Simulation summary

With r2SCAN meta-GGA, we obtain for scandium digermanide (131) [No. 63] a work function of 4.06 eV.